Simulation summary

Q: What does r2SCAN+rVV10 give for Ba3LaS4 in P2/c?
A: The Ba 5d partial density of states at the Fermi level per eV per Ba atom is 0.45, the La 5d partial density of states at the Fermi level per eV per La atom is 0.69, the La 4f partial density of states at the Fermi level per eV per La atom is 0.10 and the S 3p partial density of states at the Fermi level per eV per S atom is 0.034.

Task: estimate the DFT-r2SCAN result for La2Mg4NiAu in Amm2.
Answer: La 5d partial density of states at the Fermi level per eV per La atom 0.97, La 4f partial density of states at the Fermi level per eV per La atom 0.086, Ni 3d partial density of states at the Fermi level per eV per Ni atom 0.31 and Au 5d partial density of states at the Fermi level per eV per Au atom 0.038